DFT results

| Compound | Symmetry | Method | Remark | ΔE_mix vs. C2/m BiS2 and C2/m SbS2 [meV per atom] |
|---|---|---|---|---|
| monoclinic Bi3S8Sb | Cm | DFT-LDA | doubtful: it includes the strain energy of another functional's geometry | 2.065 |
| monoclinic BiS4Sb | Cm | HSE06+D3 | - | 4.479 |